DFT results

the gas-phase reaction Rh(C2H4)2Cp → Rh(C2H4)Cp + C2H4 by optB88-vdW//PBE0-D3(BJ) (remark: not checked against measurements) => reaction enthalpy at 298 K 169.0 kJ/mol
F-terminated m-HfO2(-111) (18.3 F nm⁻²), surface O atom (bonded to 3 Hf; 3.2 Å below the adsorbate-free surface's top heavy atom) beside reacted InMe3 (split into C2H6In (on F) and CH3 (on Hf)), coverage 0.76 per nm² by HSE06 ΔSCF on r2SCAN+rVV10 geometries (remark: its lab check passed, but had no case like this; the surface is metastable, as it has a lower form; other products may be lower) => core-level O 1s binding energy (from the vacuum level of the adsorbate-free surface, calibrated to one measured line) 537.65 eV, core-level O 1s binding-energy shift (relative to the substrate's own line) -0.30 eV